DFT results

According to PBEsol, neutral antisite lead on the scandium sublattice (Pb_Sc) in cubic ScPd2Pb (Fm-3m) (vs. pure elements, 32 atoms/cell) has a formation energy of 2.35 eV.
At the r2SCAN+D3(BJ)-ATM level, neutral antisite titanium on the tellurium sublattice (Ti_Te) (site 6 of 7) in trigonal ordered Zr0.75Ti0.25Se0.25Te1.75 (P3m1) (vs. pure elements, 36 atoms/cell) shows a formation energy of 3.76 eV.
According to r2SCAN+rVV10, a neutral magnesium-site vacancy (V_Mg) (site 2 of 2) in tetragonal Mg2FeRh4Ge (P4/mmm) (vs. pure elements, 32 atoms/cell) has a formation energy of 2.70 eV.
At the SevenNet-l3i5 (machine-learned potential) level, a neutral phosphorus-site vacancy (V_P) in orthorhombic LaPSe (Pnma) (vs. pure elements, 24 atoms/cell) shows a formation energy of 0.57 eV.
According to r2SCAN+D4, neutral antisite indium on the antimony sublattice (In_Sb) (next to 3 Ga and 1 In) in rhombohedral ordered In0.25Ga0.75As0.25Sb0.75 (R3m) (vs. pure elements, 32 atoms/cell) (remark: doubtful: it includes the strain energy of another functional's geometry) has a formation energy of 1.40 eV.
At the r2SCAN+SOC level, a neutral gold-site vacancy (V_Au) in hexagonal ZrNiAuAl (P-6m2) (vs. pure elements, 32 atoms/cell) (remark: doubtful: it includes the strain energy of another functional's geometry) shows a formation energy of 2.26 eV.
At the PBEsol level, a neutral arsenic-site vacancy (V_As) (site 2 of 3) in tetragonal ordered InAs0.875Sb0.125 (I-42m) (vs. pure elements, 32 atoms/cell) shows a formation energy of 2.42 eV.
At the PBEsol level, a neutral B interstitial in NiGeP3 (Cc) (30-atom cell, from the pure elements) shows a formation energy of 2.17 eV.
At the SevenNet-l3i5 (machine-learned potential) level, neutral antisite aluminum on the calcium sublattice (Al_Ca) (18-fold site) in monoclinic Ca2Al3Si4 (P2_1) (vs. pure elements, 36 atoms/cell) shows a formation energy of 1.72 eV.
According to N12, a neutral vanadium-site vacancy (v_V) in tetragonal Hf2VAuC (P4/mmm) (vs. pure elements, 30 atoms/cell) (remark: doubtful: it includes the strain energy of another functional's geometry) has a formation energy of 3.27 eV.
At the PET-OMat-S+D3(BJ) (machine-learned potential) level, a neutral nitrogen-site vacancy (V_N) (next to 2 Al and 2 In) in orthorhombic ordered In0.2Al0.8N (Imm2) (vs. pure elements, 50 atoms/cell) shows a formation energy of 2.25 eV.
At the HSE06 level, a neutral interstitial xenon atom (Xe_i) in tetragonal BaCa6Mg2 (P4/mmm) (vs. pure elements, 36 atoms/cell) (remark: doubtful: it includes the strain energy of another functional's geometry) shows a formation energy of 2.39 eV.
According to PET-OMat-S (machine-learned potential), a neutral Ag-on-Hf antisite in HfPd2Ag (P4/mmm) (32-atom cell, from the pure elements) has a formation energy of 1.40 eV.
At the optB88-vdW level, a neutral tin-site vacancy (V_Sn) (site 2 of 3) in tetragonal Sr2PdNi3Sn4 (P-4m2) (vs. pure elements, 30 atoms/cell) (remark: doubtful: it includes the strain energy of another functional's geometry) shows a formation energy of 2.10 eV.
At the r2SCAN+D4 level, a neutral chlorine-site vacancy (V_Cl) in rhombohedral Rb2AuCl (R-3m) (vs. pure elements, 28 atoms/cell) shows a formation energy of 4.66 eV.
According to HSE06, a neutral chlorine interstitial (Cl_i) in tetragonal Rb2NaIrCl6 (I4/m) (vs. pure elements, 30 atoms/cell) (remark: doubtful: it includes the strain energy of another functional's geometry) has a formation energy of 2.06 eV.
At the PET-OMat-S (machine-learned potential) level, neutral antisite nickel on the hafnium sublattice (Ni_Hf) in rhombohedral HfNi4Al3 (R-3m) (vs. pure elements, 32 atoms/cell) shows a formation energy of 1.07 eV.
At the r2SCAN level, a neutral iron-site vacancy (V_Fe) in marcasite FeS2 (24-atom supercell, Fe-rich conditions) shows a formation energy of 2.88 eV.
According to r2SCAN, a neutral germanium-site vacancy (V_Ge) in orthorhombic CrNiGe (Cmcm) (vs. pure elements, 24 atoms/cell) has a formation energy of 1.76 eV.
At the OFR2 level, a neutral Al vacancy (14-fold site) in RuRh2Al3 (P4/mmm) (24-atom cell, from the pure elements) (remark: doubtful: it includes the strain energy of another functional's geometry) shows a formation energy of 4.10 eV.
According to PET-OMat-S+D3(BJ) (machine-learned potential), neutral antisite scandium on the antimony sublattice (Sc_Sb) (site 3 of 3) in triclinic ScSb3Se6 (P1) (vs. pure elements, 30 atoms/cell) has a formation energy of -3.55 eV.
According to PBEsol, a neutral oxygen-site vacancy (V_O) (site 2 of 2) in rhombohedral Mg2YBiO6 (R3) (vs. pure elements, 40 atoms/cell) has a formation energy of 3.04 eV.
At the PBEsol level, neutral antisite tellurium on the selenium sublattice (Te_Se) (site 2 of 5) in monoclinic ordered CdSe0.625Te0.375 (Pm) (vs. pure elements, 32 atoms/cell) shows a formation energy of 0.39 eV.
According to SevenNet-0 (machine-learned potential), a neutral silver interstitial (Ag_i) in rhombohedral Ag3VS3Se (R3m) (vs. pure elements, 32 atoms/cell) has a formation energy of 0.49 eV.